Calculated properties

[r2SCAN+rVV10] CdTl2SiS4 (space group I-42m): electron density of states mass = 0.50 m_e, effective density of conduction states at 300 K = 8.9e+18 per cm³, distance to the next conduction band = 2.02 eV, hole mass = 0.82 m_e, hole density of states mass = 1.6 m_e, effective density of valence states at 300 K = 5e+19 per cm³
[r²SCAN] Sr3AgF7 (space group Cmcm): distance to the next valence band = 0.22 eV